Simulation summary

At the r2SCAN+rVV10+SOC level, gold replacing palladium (AuPd) (12-fold site) in orthorhombic palladium tin phosphide (Pd7SnP2) in Fmmm (site fraction 1/21) (remark: doubtful: it includes the strain energy of another functional's geometry) shows a ΔE_sub of 0.88 eV. According to DFT-r2SCAN, Cr substituting for Ag in AgAlO2 in P63/mmc (1 in 8) has a ΔE_sub of -0.55 eV. According to r2SCAN+SOC, hafnium replacing tantalum (HfTa) (site 2 of 4) in trigonal tantalum tungsten titanium carbide (Ta4WTiC6) in P3m1 (site fraction 1/16) (remark: doubtful: it includes the strain energy of another functional's geometry) has a ΔE_sub of -0.76 eV. At the MACE-MPA-0 (machine-learned potential) level, O substituting for N in Zr4GaPN2 in P-6m2 (1 in 8) shows a ΔE_sub of -1.31 eV. At the DFT-PBEsol level, antimony replacing silicon (SbSi) in cubic platinum gallium silicide (PtGaSi) in F-43m (site fraction 1/8) shows a ΔE_sub of 0.46 eV. According to PET-OMat-S (machine-learned potential), molybdenum replacing tungsten (MoW) in cubic W-Mn-Ru compound WMnRu2 in Fm-3m (site fraction 1/8) has a ΔE_sub of 0.16 eV. According to DFT-HSE06, Bi substituting for Ta in Ca2Ta2O7 in Fd-3m (1 in 8) (remark: doubtful: it includes the strain energy of another functional's geometry) has a ΔE_sub of 8.34 eV. According to DFT-PBEsol, Zn substituting for Au in V2MoAu in P4/mmm (1 in 8) has a ΔE_sub of 0.06 eV.